Computed values

r2SCAN gives hydrogen interstitial in a-SnO2 (mean over samples, Fermi level at the conduction band minimum, against ½H2) (remark: a learned potential made the glass; the activation energy is too high, to judge by measurements on In-Ga-Zn oxides) a sum of the lowest formation energy and the long-range migration barrier, charge +1 of -0.67 eV.

HSE06 (relaxed in HSE06) gives hydrogen interstitial defect in a-In-W-O, In/W = 14/1 (156-atom sample no. 2, Fermi level at the conduction band minimum, against ½H2) (remark: a learned potential made the glass; the activation energy is too high, to judge by measurements on In-Ga-Zn oxides) a sum of the lowest formation energy and the long-range migration barrier, charge +1 of 0.00 eV.